First-principles data

compound; symmetry; case; theory; remark; result; expt.
Sc2CuGa8; No. 123; (001) facet; r2SCAN meta-GGA; -; work function 4.48 eV; -
BaBi8O; No. 164; -; r2SCAN meta-GGA; -; volume 35.0 Å³ per atom; -
MgNi3O7; No. 148; temperature: 300; Boltzmann equation in the hybrid HSE06; -; "mean lattice thermal conductivity at 300 K by the Boltzmann equation in HSE06 44.80 W/(m K); lattice thermal conductivity in its worst direction at 300 K by the Boltzmann equation in HSE06 10.45 W/(m K); ratio of the best direction's lattice thermal conductivity to the worst's at 300 K by the Boltzmann equation in HSE06 5.93; mean width of the phonons, as a share of their frequency, at 300 K by the Boltzmann equation in HSE06 0.51 %; share of the lattice thermal conductivity that is tunnelling between modes at 300 K by the Boltzmann equation in HSE06 1.06 %"; -
TiNi2Ga2; P-3m1; -; r2SCAN, from the Fermi surface; -; mean plasma frequency 2.31 eV; -
V2BeC2; No. 194; -; r2SCAN meta-GGA; -; net moment 0.00 μB per atom; -
CaBi6S4; P-3m1; -; r2SCAN meta-GGA; -; volume 30.3 Å³ per atom; -
La2Rh5PdB4; No. 47; -; r2SCAN meta-GGA; -; energy of formation -0.68 eV per atom; -
Al4Si4C7; No. 166; (0001) facet; r2SCAN meta-GGA; -; surface energy 1.07 J/m²; -
CuBe4CoO6; No. 164; temperature: 300, grain: 1000; r2SCAN+U; -; "lattice thermal conductivity in its best direction at 300 K by the Boltzmann equation in r2SCAN+U 165.26 W/(m K); mean lattice thermal conductivity with one isotope of each element at 300 K by the Boltzmann equation in r2SCAN+U 128.37 W/(m K); share of the heat-carrying phonons' scattering that is by four-phonon collisions at 300 K by the Boltzmann equation in r2SCAN+U 4.3 %; free path beyond which half of the heat is carried at 300 K by the Boltzmann equation in r2SCAN+U 74.3 nm; lattice thermal conductivity along a at 300 K by the Boltzmann equation in r2SCAN+U 165.26 W/(m K); lattice thermal conductivity along b at 300 K by the Boltzmann equation in r2SCAN+U 165.26 W/(m K)"; -
Ga4SnO8; C2/m; -; derived from AMSET without the carriers' screening of phonons (r2SCAN's bands fitted to HSE06's, with spin-orbit coupling), and from the phonons' Boltzmann equation (r2SCAN); -; peak figure of merit with electrons at 900 K for the lattice scaled from 300 K 0.050; -
monoclinic sodium nickelate; -; -; the RPA on the spins' coupling (on r2SCAN+U's orbitals); -; lead of parallel spins by the RPA -6 meV per magnetic atom; -
FeHfTe; F-43m; -; r2SCAN+rVV10; -; "shear modulus 89 GPa; Young's modulus 226 GPa"; -
titania; No. 59; carriers: both; a model fitted to full electron-phonon transport (PBEsol, on bands fitted to HSE06's, with spin-orbit coupling); -; best power factor with electrons, as a mean over directions, by a model fitted to full matrix elements 14 μW/(cm K²); -
SnBi2; P-3m1; -; r2SCAN+rVV10; -; volume 31.8 Å³ per atom; -
Cr2Te2Se; No. 166; -; r2SCAN+rVV10; -; "largest atomic moment 3.16 μB; magnetisation 0.00 T; lead of parallel spins over the best other order -21 meV per magnetic atom"; -
ytterbium borate; No. 15; -; HSE06 hybrid DFT; -; calculated band gap 4.66 eV; -
Se8S; No. 5; (11-1) facet; r2SCAN+rVV10; -; surface energy 0.21 J/m²; -
LaBiO4; C2/c; -; r2SCAN+rVV10; -; calculated least direct gap 1.75 eV; -
Mg7B10O2; No. 166; -; r2SCAN meta-GGA; -; bulk modulus 155 GPa; -
MgIrAs; C2/m; -; r2SCAN+rVV10; -; net moment 0.00 μB per atom; -
zinc-blende ZnTe; -; (100) facet; r2SCAN+rVV10; -; surface energy 0.57 J/m²; ZnTe (F-43m): surface energy 0.56 J/m² ((110) face, fracture energy, fracture experiments)
Ni2AlSi3; P-4m2; -; r2SCAN meta-GGA; -; "density 4.78 g/cm³; energy above competing phases -20 meV/atom; cohesive energy 4.96 eV/atom; states at Fermi level 0.17 per eV per atom"; -
Sc14Os3Te8; No. 128; -; r2SCAN+rVV10; -; energy of formation -1.07 eV per atom; -
WRe8C; No. 31; wavelength: 633, thickness: 10; r2SCAN, for the best-conducting or the mean polarisation; above a zero of ε1 at 1.54 eV that is too damped to count; energy of the lowest plasmon for the best-conducting or the mean polarisation 14.82 eV; -